## a single Cu adatom at a close-packed step of Ta(110)
DFT-PBEsol results
E_step − E_terrace (adatom at the lower step edge): -0.402 eV

## SiF3(OH)(H2O) + HF = SiF4(H2O)2 (aqueous)
r2SCAN-D4/SMD//B3LYP-D4 with no outer waters results
remark: not checked against measurements, and ωB97M-V/SMD's mean absolute error on binding constants is 8.1 log units
decadic logarithm of Keq at 25 °C: 5.6

## gaseous MoO(cyclo[NSiH2NHSiH2])(OH)Br2
ωB97X-D3(BJ) results
net dipole moment: 3.94 D

## 4H-SiC(0001), with one OH on each top Si atom, C atom (bonded to 3 H and C; one of 3 alike) of intact adsorbed AlEt3, coverage 1.02 per nm²
HSE06 ΔSCF on r2SCAN+rVV10 geometries results
remark: its lab check passed, but had no case like this; an idealized termination
C 1s binding energy (referenced to the vacuum level of the adsorbate-free surface, calibrated to one measured line): 288.69 eV
XPS chemical shift of C 1s from the substrate component: 0.84 eV

## Nb,N-codoped polar orthorhombic HfO2 (Pca2₁) with Nb on 3.12% of cation sites and N on 1.56% of anion sites, fully relaxed, single Hf31NbO63N SQS
DFT-r2SCAN results
remark: not checked against measurements
B_VRH: 219 GPa
Hill shear modulus, GH: 118 GPa

## clean (110) surface of tungsten, reaction C4H7O* + H2O → butanal + OH* at a full inhibitor layer of butanal (bound by butanal → C4H7O* + ½ H2; 4.0 per nm²), 10 Pa gas pressure, 1.48 nm² cell
transition-state theory on r2SCAN+rVV10 results
remark: this method missed its lab check on layers' densities and losses; a higher saddle may lie on the way
Arrhenius activation energy of the surface reaction starting from the adsorbed state at 250 °C: 1.39 eV
base-10 logarithm of the Arrhenius A factor for reaction from the adsorbed precursor state in s⁻¹ at 250 °C: 13.1
decadic logarithm of the rate coefficient in s⁻¹ for reaction out of the adsorbed state at 250 °C: -0.4
log10 of the reverse rate constant in s⁻¹ at 250 °C: 4.1
log10 of the probability of reaction per gas-surface collision at 250 °C: -10.7

## rhodium aluminide (Pm-3m), isolated 0.63 nm thick (110) slab, 3-atomic-layer slab, ordered N adsorption on the top side at a coverage of 8 × 10¹⁴ atoms/cm², conduction along [001] at 300 K
DFT-r2SCAN results
remark: not checked against measurements; magnetic here, unlike the bulk, perhaps spuriously; functionals differ widely on its moments; the adsorbed layer is unstable against desorbing as molecules
ballistic Landauer conductance per unit width at μ − EF = -0.2 eV: 6.77 G₀/nm
ballistic Landauer conductance per unit width at μ − EF = -0.1 eV: 6.28 G₀/nm
ballistic Landauer conductance per unit width at μ − EF = +0.1 eV: 5.92 G₀/nm
ballistic Landauer conductance per unit width at μ − EF = +0.2 eV: 5.66 G₀/nm

## hafnium diboride (P6/mmm), interstitial Ru (Ru_i)
RPBE on r2SCAN geometries results
remark: not checked against measurements; may not be converged with the cell's size; it pushes an atom of B off its site
solution energy of Ru relative to bulk Ru: 9.07 eV

## amorphous In-Zn oxide (In:Zn = 1:1), In atom (bonded to 6 O; 3.95 Å from the defect) at an O vacancy holding two H (charge +2; as one H on metal and a hydroxyl; the missing O was bonded to 3 In and 1 Zn; nearest metals Zn at 1.9 Å, In at 2.2 Å, In at 2.2 Å, In at 2.7 Å and Zn at 3.3 Å)
LAK on r2SCAN geometries results
remark: such values missed their lab check, which had only other elements; a learned potential made the glass; the structure isn't a minimum in HSE06
C_Q(¹¹⁵In): -169 MHz

## hydrogen-terminated silicon (110) with one Si-H bond per top-layer atom, etch step (*Si)(*SiH)SiF2 → the surface without it + SiF2(g) (SiF2 leaving; once the site has reacted with 1 HF), 1.25 nm² supercell
rev-vdW-DF2//r2SCAN+rVV10 results
remark: r2SCAN+rVV10 missed its lab check on barriers
energy barrier: 1.91 eV
reverse barrier height measured from the adsorbed product state: 0.65 eV

## amorphous InGaZnO4 generated with a cooling rate of 3 K/ps, O atom (bonded to 1 In, 1 Ga and 1 Zn; to 1 In, 1 Ga and 2 Zn without the defect; 2.84 Å from the defect) at an O vacancy (charge 0; the missing O was bonded to 1 In and 2 Ga; nearest metals Ga at 1.7 Å, In at 1.9 Å, Ga at 2.4 Å, In at 3.3 Å and Ga at 3.4 Å)
DFT-r2SCAN results
remark: such values missed their lab check; a learned potential made the glass
¹⁷O quadrupolar coupling constant C_Q: -3.98 MHz
electric-field-gradient (EFG) asymmetry η: 0.83

## iridium (Fm-3m), A-type step on the (111) surface, unreconstructed, monatomic height
r2SCAN+rVV10 on rescaled PBEsol geometries results
remark: not checked against measurements; not resolved from the numerical error
step-step interaction coefficient A (energy per unit length A/w², terrace width w): 218 meV Å

## bare monoclinic HfO2(-111), C atom (bonded to 3 H and N; one of 5 alike) of intact adsorbed HfCp(NMe2)3, coverage 0.76 per nm²
r2SCAN ΔSCF on r2SCAN+rVV10 geometries results
remark: not checked against measurements
BE(C 1s) − BE(C 1s of C bound to 3 H and one N in gas-phase HfCp(NMe2)3): -0.53 eV
initial-state shift ΔE_init(C 1s) relative to C bonded to 3 H and N in a free CpHf(NMe2)3 molecule: 0.74 eV
electronic relaxation component of the C 1s core-electron binding energy (CEBE) shift from C coordinated by 3 H and one N in gas-phase (C5H5)Hf[N(CH3)2]3: -1.27 eV

## SiO2 on Si(001) (model 3), O atom (bonded to 2 Si at 1.63 to 1.65 Å with an angle of 129°; 1.6 Å from the defect's centre; 0.4 Å into the amorphous SiO2 from the interface) at a regular Si-Si bond with added 2 H (charge 0; 0.6 Å into the Si from the interface) in a stack
r2SCAN ΔSCF on HSE06 geometries results
remark: atoms' shifts narrowly missed their lab check; one small model of the interface; atoms move off their sites; a lower structure may be missing
O 1s core-level shift with respect to the mean binding energy in the interior of a-SiO2 without the defect: -0.82 eV

## alpha-GeSe (Pnma), O on Se's site
r2SCAN+rVV10 results
nearest-neighbour O–Ge distance, charge state 0: 1.98 angstrom
magnitude of the O displacement from its lattice site for defect charge 0: 0.62 angstrom
nearest-neighbour O–Ge distance, charge state -2: 1.82 angstrom
magnitude of the O displacement from its lattice site for defect charge -2: 0.91 angstrom

## gaseous AsCl2(NEt2), name: dichloro(diethylamino)arsine
PBE0-D3(BJ)//ωB97X-D3(BJ) results
remark: not checked against measurements
vertical ionization potential: 8.70 eV
adiabatic electron affinity: 1.35 eV
anion VDE: 3.02 eV